Computed values

PPd3Sb2 (space group Cmc21) / DFT (r2SCAN) / enthalpy of formation: -0.4 eV atom⁻¹
rhombohedral BaO3Ti / hybrid DFT (HSE06) / net spin moment: 0.0 μB per atom
N32RuSi15 (space group R-3) / DFT (r2SCAN) / calculated band gap: 0.5 eV
LiO6TaW (11-23) (space group R3) / r2SCAN+rVV10 / surface energy: 1.1 J m-2
AgIn5S8 (space group F-43m) / r2SCAN+rVV10 / crystal density: 4.90 g/cm³ / energy above the lowest-energy combination of other phases: -21 meV atom⁻¹ / crystal binding energy relative to isolated atoms: 3.64 eV atom⁻¹ [experiment: AgIn5S8 (spinel, Fd-3m): density 4.85 g/cm³ (directly measured, not X-ray)]
Bi3Cd5O12 (01-12) (space group R-3) / DFT (r2SCAN) / surface energy: 0.7 J m-2
O12ScY7 (space group C2/c) / DFT (r2SCAN) / bulk modulus B: 151 GPa
BaIn6Sn (space group P4/mmm) / DFT (r2SCAN) / enthalpy of formation: -0.3 eV atom⁻¹
B2Nb3Ru5 (space group P4/mbm) / DFT (r2SCAN) / crystal density: 10.08 g/cm³ / energy above the lowest-energy combination of other phases: -52 meV atom⁻¹ / crystal binding energy relative to isolated atoms: 6.83 eV atom⁻¹ / Fermi-level density of states: 0.20 per eV per atom
Ag2SiTe4Zn (space group I-42m) / r2SCAN+rVV10 / volume per atom: 29 Å3/atom
AuBaO2 (space group C2/m) / hybrid DFT (HSE06) / electron Fermi-surface complexity factor calculated with the HSE06 hybrid functional: 3.8 / effective mass m* of electrons along the axis of smallest mass from the HSE06 hybrid functional: 0.61 mₑ / HSE06 electron effective mass along the heaviest direction: 2.48 mₑ / HSE06 minimum direct CB1–CB2 splitting near the CBM: 1.1 eV / assured electron Fermi-surface complexity factor N_v*K* at the HSE06 level: 3.3 / assured electron density-of-states effective mass (HSE06): 2.27 mₑ
Cd2Cu3O5 (021) (space group Cmmm) / DFT (r2SCAN) (remark: may be polar) / surface energy: 0.8 J m-2
GaMg2O6Sb (space group R3) / hybrid DFT (HSE06) / calculated smallest valence-to-conduction band separation at the same k-point: 4.58 eV
CrN32Ta15Zn8 (space group P1) / hybrid DFT (HSE06) / calculated band gap: 1.9 eV
CaLa2Bi2 (space group P4/mbm) / DFT (r2SCAN) / modulus of elasticity in shear: 31 GPa / Young's modulus: 77 GPa
Zr4BN3 (space group R-3m) / r2SCAN+rVV10 / volume per atom: 13 Å3/atom
Nb3WMo6 (space group P21/m), (101) surface / DFT (r2SCAN) / work function Φ: 3.6 eV
Mg3O6W (space group R-3) / DD-RSH-CAM with spin-orbit coupling / calculated band gap: 6.2 eV
Ge7Nb10 (space group P-31m) / DFT (r2SCAN) / enthalpy of formation: -0.5 eV atom⁻¹
Nb3Ta4 (space group R-3m) / DFT (r2SCAN) / net spin moment: 0.0 μB per atom
O6SnTi2 (space group P42/mnm) / DFT (r2SCAN) / enthalpy of formation: -2.8 eV atom⁻¹
Mg3Ag4In (space group R-3m), (11-20) surface / r2SCAN+rVV10 / surface energy: 1.0 J m-2
ErFe2Si2 (space group I4/mmm) / DFT (r2SCAN) / enthalpy of formation: -0.6 eV atom⁻¹
CuMgPt6 (110) (space group Fm-3m) / DFT (r2SCAN) / surface energy: 1.8 J m-2
HfPt2Si (space group Pnma) / DFT (r2SCAN) / bulk modulus B: 216 GPa
Sb17S27 (space group P1) / DFT (r2SCAN) / enthalpy of formation: -0.2 eV atom⁻¹
Au2GeHgS3Se (010) (space group Cm) / the study of adsorption in HSE06+D4 (starting from r2SCAN's structures) / CO adsorption energy (HSE06+D4): -0.29 eV
HfPtSi (101) (space group Pnma) / DFT-PBEsol / surface energy: 2.4 J m-2
HfMo16O64Zr7 (space group C2/m) / rev-vdW-DF2 / volume per atom: 16 Å3/atom
S4Sn3 (0001) (space group R-3m) / r2SCAN+rVV10 / surface energy: 0.2 J m-2
Ca4Ge2O (space group P21/m) / DFT (r2SCAN) / crystal density: 3.00 g/cm³ / energy above the lowest-energy combination of other phases: 169 meV atom⁻¹ / crystal binding energy relative to isolated atoms: 4.00 eV atom⁻¹ / Fermi-level density of states: 0.05 per eV per atom
CaO6RhTe (space group P312) / r2SCAN+rVV10 / bulk modulus B: 117 GPa